DFT results

According to DFT-r2SCAN, trigonal MoRu2Ir2Al4 (space group P3m1, No. 156) (+1.5% [0001] uniaxial strain) has a N(E) within ~0.2 eV of E_F of 0.661 states/eV per atom.